Computed values

(0001) surface of β-Si3N4 covered with NH2 (6.0 nm⁻²) and NH (6.0 nm⁻²), reaction N-H* + YCp3 → N-Y(C5H5)2* + CpH (first ligand exchange), 1.50 nm² cell by r2SCAN+rVV10 => Hirshfeld atomic charge q of the H reaction center at the transition state 0.04 e, Hirshfeld atomic charge q of the Y reaction center at the transition state 0.72 e, energy of the slab's highest occupied state with respect to vacuum after reaction and desorption of any gaseous byproduct -4.32 eV, E_LUMO − E_vac of the slab after reaction, with any gaseous byproduct removed -1.87 eV, outward dipole of the supercell after the reaction and removal of any gaseous by-product, minus that of the pre-reaction surface -0.06 e Å